First-principles data

* wurtzite GaN, As-on-N substitution complexed with a Li-on-Ga substitution, charge +1, spin 1/2, about C1 symmetry, nucleus: As with 1 N at 2.01 Å, 1 Li at 2.32 Å and 2 Ga at 2.41 to 2.46 Å, part of the defect and with the most spin: DD-PBE0 on HSE06 geometries (remark: a lower, rearranged state exists; the isotropic part lacks core polarization) isotropic ⁷⁵As hyperfine coupling a 255 MHz, axial ⁷⁵As hyperfine coupling b (A∥ = a + 2b) 157 MHz